{"formula": "Sc5Tl2Bi2", "sg": "Cmce", "xc": "r2SCAN+rVV10", "spin polarisation of the current, negative for the minority spin [%]": 91, "root-mean-square Fermi velocity [10⁵ m/s]": 1.38, "lowest plasma frequency of any direction [eV]": 0.76, "resistivity times mean free path [10⁻¹⁶ Ω m²]": 72.0, "resistivity times mean free path, along the best axis [10⁻¹⁶ Ω m²]": 55.3, "resistivity times mean free path, along the worst axis [10⁻¹⁶ Ω m²]": 110.6}
{"formula": "Zr12Tl3Sn (212)", "sg": "Pmmm, #47", "xc": "r2SCAN", "surface energy [J/m²]": 1.59}
{"formula": "BeCdGe2P4", "sg": "I-4, #82", "xc": "phonons at Γ and the response to a field (r2SCAN)", "static permittivity, as AMSET was given it": 12.1, "polar phonon's effective energy [meV]": 44}
{"formula": "BaCdBi2", "sg": "I4/mmm, #139", "xc": "r2SCAN", "shear modulus [GPa]": 21, "Young's modulus [GPa]": 52}
{"formula": "ordered Hg0.25Zn0.75Se", "sg": "Pmn21, #31", "xc": "strained cells' levels (r2SCAN, without spin-orbit coupling)", "holes' deformation potential [eV]": 2.4}
{"formula": "Sb2S3", "sg": "Fd-3m, #227", "xc": "BSE on r2SCAN", "linear dichroism of the S K edge [Mb]": 0.00, "depth of the S K edge's first peak under the conduction band by the Bethe-Salpeter equation [eV]": -0.1}
{"formula": "La2CdIn5", "sg": "P4/mmm, #123", "xc": "r2SCAN+rVV10", "energy of formation [eV per atom]": -0.56}
{"formula": "SrSnGeO5", "sg": "C2/c, #15", "xc": "HSE06", "calculated least direct gap [eV]": 4.42, "calculated band gap with spin-orbit coupling [eV]": 4.35, "density [g/cm³]": 5.49, "energy above competing phases [meV/atom]": -17}